Calculated properties

We ran DFT (r2SCAN) on parakeldyshite (Na₂O₇Si₂Zr) [P-1] and found that its elastic constant (C44) is 44.1 GPa, its elastic constant (C55) is 44.9 GPa, its elastic constant (C66) is 61.5 GPa, its elastic constant (C14) is -25.2 GPa, its elastic constant (C15) is 15.1 GPa and its elastic constant (C16) is 10.5 GPa. When monoclinic HfO₄Zn₂ [C2/m] is calculated with DFT (r2SCAN), the elastic constant (C44) is 65.0 GPa, the elastic constant (C55) is 67.1 GPa, the elastic constant (C66) is 38.7 GPa, the elastic constant (C15) is -62.5 GPa, the elastic constant (C25) is -37.8 GPa and the elastic constant (C35) is -46.7 GPa. When trigonal CsNO₃ [P3₁] is calculated with DFT (r2SCAN), the elastic constant (C15) is 1.2 GPa. When trigonal AsBO₅Pb [P3₁] is calculated with DFT (r2SCAN), the elastic constant (C11) is 139 GPa, the elastic constant (C12) is 54.6 GPa, the elastic constant (C13) is 61.6 GPa, the elastic constant (C33) is 200 GPa, the elastic constant (C44) is 37.7 GPa and the elastic constant (C14) is -1.1 GPa. We ran r2SCAN+U on monoclinic MnO₄W [P2₁/c] and found that its elastic constant (C46) is -53.5 GPa. We ran DFT (r2SCAN) on TaNb2C3 [C2/m] and found that its elastic constant (C46) is 48.2 GPa. We ran DFT (r2SCAN) on Mn3RhAs4 [P2/m] and found that its elastic constant (C46) is 7.1 GPa. We ran DFT (r2SCAN) on monoclinic Al₁₂GaMg₁₆ [Cm] and found that its elastic constant (C44) is 35.8 GPa, its elastic constant (C55) is 20.5 GPa, its elastic constant (C66) is 21.6 GPa, its elastic constant (C15) is -0.3 GPa, its elastic constant (C25) is 0.5 GPa and its elastic constant (C35) is -2.8 GPa. When Ca2ZrMoO6 [P-1] is calculated with r2SCAN+U, the elastic constant (C11) is 268 GPa, the elastic constant (C12) is 128 GPa, the elastic constant (C13) is 112 GPa, the elastic constant (C22) is 275 GPa, the elastic constant (C23) is 110 GPa and the elastic constant (C33) is 323 GPa. We ran DFT (r2SCAN) on monoclinic HfNTi₄ [C2/c] and found that its elastic constant (C11) is 240 GPa, its elastic constant (C12) is 87.2 GPa, its elastic constant (C13) is 80.8 GPa, its elastic constant (C22) is 226 GPa, its elastic constant (C23) is 114 GPa and its elastic constant (C33) is 241 GPa. When orthorhombic Al₃Hf₂Ir₂NiZr [Amm2] is calculated with DFT (r2SCAN), the elastic constant (C44) is 80.4 GPa, the elastic constant (C55) is 114 GPa and the elastic constant (C66) is 110 GPa. When cubic Ca₁₂InZn₆ [Im-3] is calculated with DFT (r2SCAN), the elastic constant (C11) is 48.3 GPa, the elastic constant (C12) is 17.0 GPa and the elastic constant (C44) is 16.0 GPa. We ran DFT (r2SCAN) on orthorhombic Ca₆Ga₅Zn [Cmmm] and found that its elastic constant (C11) is 91.5 GPa, its elastic constant (C12) is 3.1 GPa, its elastic constant (C13) is 29.9 GPa, its elastic constant (C22) is 91.4 GPa, its elastic constant (C23) is 29.8 GPa and its elastic constant (C33) is 65.0 GPa. When orthorhombic Ca₂Pt₃Si₅ [Ibam] is calculated with DFT (r2SCAN), the elastic constant (C44) is 75.3 GPa, the elastic constant (C55) is 35.2 GPa and the elastic constant (C66) is 67.3 GPa. When AgPdO(AsO4) [C2/c] is calculated with DFT (r2SCAN), the elastic constant (C11) is 150 GPa, the elastic constant (C12) is 86.0 GPa, the elastic constant (C13) is 72.0 GPa, the elastic constant (C22) is 225 GPa, the elastic constant (C23) is 85.7 GPa and the elastic constant (C33) is 159 GPa. When rhombohedral CaIn₄Mg₂Sr [R-3m] is calculated with DFT (r2SCAN), the elastic constant (C11) is 74.7 GPa, the elastic constant (C12) is 17.4 GPa, the elastic constant (C13) is 28.5 GPa, the elastic constant (C33) is 31.5 GPa, the elastic constant (C44) is 26.1 GPa and the elastic constant (C14) is -8.6 GPa. We ran r2SCAN+U on trirutile O₆Ta₂V and found that its elastic constant (C11) is 269 GPa, its elastic constant (C12) is 188 GPa, its elastic constant (C13) is 141 GPa, its elastic constant (C33) is 387 GPa, its elastic constant (C44) is 82.0 GPa and its elastic constant (C66) is 216 GPa. We ran DFT (r2SCAN) on orthorhombic AlBO₄Sr [Pccn] and found that its elastic constant (C11) is 141 GPa, its elastic constant (C12) is 69.5 GPa, its elastic constant (C13) is 44.3 GPa, its elastic constant (C22) is 84.9 GPa, its elastic constant (C23) is 19.2 GPa and its elastic constant (C33) is 148 GPa. We ran DFT (r2SCAN) on orthorhombic Al₉Ni₂Y₃ [Immm] and found that its elastic constant (C44) is 65.7 GPa, its elastic constant (C55) is 90.3 GPa and its elastic constant (C66) is 67.4 GPa. When hexagonal Al₃IrSn₂Y₃ [P-62m] is calculated with DFT (r2SCAN), the elastic constant (C11) is 143 GPa, the elastic constant (C12) is 47.6 GPa, the elastic constant (C13) is 58.1 GPa, the elastic constant (C33) is 188 GPa and the elastic constant (C44) is 85.5 GPa. We ran DFT (r2SCAN) on rhombohedral Ir₅O₁₅Sr₆ [R32] and found that its elastic constant (C11) is 147 GPa, its elastic constant (C12) is 59.7 GPa, its elastic constant (C13) is 76.9 GPa, its elastic constant (C33) is 282 GPa, its elastic constant (C44) is 28.8 GPa and its elastic constant (C14) is -4.0 GPa. We ran DFT (r2SCAN) on hexagonal CrGeNi [P-62m] and found that its elastic constant (C11) is 235 GPa, its elastic constant (C12) is 85.6 GPa, its elastic constant (C13) is 105 GPa, its elastic constant (C33) is 219 GPa and its elastic constant (C44) is 86.4 GPa. When orthorhombic CaPtSr₂ [Cmcm] is calculated with r2SCAN+rVV10, the elastic constant (C44) is 8.7 GPa, the elastic constant (C55) is 16.6 GPa and the elastic constant (C66) is 13.3 GPa. When hexagonal AlPd₂Zr [P6₃/mmc] is calculated with DFT (r2SCAN), the elastic constant (C11) is 234 GPa, the elastic constant (C12) is 134 GPa, the elastic constant (C13) is 110 GPa, the elastic constant (C33) is 253 GPa and the elastic constant (C44) is 43.6 GPa.